Calculated properties

bare Cu(111), dicobalt hexacarbonyl tert-butylacetylene adsorbed on a full inhibitor layer of aniline (bound by aniline → C6H6N* + ½ H2; 5.4 per nm²), less one molecule per cell,, 1.48 nm² cell by r2SCAN+rVV10 (remark: not checked against measurements) → E<sub>ads</sub> of the molecule (negative = bound) -0.79 eV